{"formula": "gas-phase dissociative electron attachment e⁻ + GeMe2I2 → GeMe2I + I⁻", "xc": "B2GP-PLYP-D3(BJ)//ωB97X-D3(BJ)", "remark": "not checked against measurements", "E_th (thermochemical, 0 K) [eV]": 0.04}
{"formula": "Cu adatom on the mixed Al–Cu termination of C2/m CuAl(20-1)", "case": "most stable displacive 1×1 reconstruction found, indexed in the β = 125° cell", "xc": "RPBE + transition-state theory with r²SCAN vibrations", "remark": "the same calculation in r2SCAN missed its lab check on pure metals' adatoms; this form of the face wouldn't be stable in equilibrium", "log10 of the single-defect diffusivity transverse to [0-10] in cm² s⁻¹ at 300 °C": -10.5, "base-10 logarithm of the surface mass-transport coefficient δD in cm³ s⁻¹ across [0-10] at 100 °C, stoichiometric material": -29.7, "base-10 logarithm of the surface mass-transport coefficient δD in cm³ s⁻¹ across [0-10] at 300 °C, stoichiometric material": -22.2, "base-10 logarithm of the surface mass-transport coefficient δD in cm³ s⁻¹ across [0-10] at 400 °C, stoichiometric material": -20.1}
{"formula": "Al vacancy on Al-terminated θ-CuAl2(001)", "case": "ideal surface with the energetically preferred termination", "xc": "PBEsol + transition-state theory with r²SCAN vibrations", "remark": "the same calculation in r2SCAN missed its lab check on pure metals' adatoms", "decimal logarithm of the defect diffusivity in cm²/s at 300 °C": -7.9, "log10 [δ_sD_s (cm³/s)], 100 °C, stoichiometric compound": -28.3, "log10 [δ_sD_s (cm³/s)], 300 °C, stoichiometric compound": -21.7, "log10 [δ_sD_s (cm³/s)], 400 °C, stoichiometric compound": -19.9}
{"formula": "aqueous cleavage of the Si-N bond of Si(NHSiH3)2F-NHSiH3 (a cluster model of silicon nitride) by H2O2 (keeping its O-O bond)", "case": "associative pathway, 3 additional explicit waters, etchant concentration 1 mol/L", "xc": "LC-ωPBE-D3(BJ)/SMD//B3LYP-D4", "remark": "this method missed its lab check; ωB97M-V's Si-N barriers are far below those from measured etch rates", "activation free energy at 25 °C (largest rise from the reactants or any earlier minimum) [kJ/mol]": 71.8, "log10 of the pseudo-first-order Eyring rate constant per bond in s⁻¹ at 25 °C and 1 mol/L etchant": 0.2}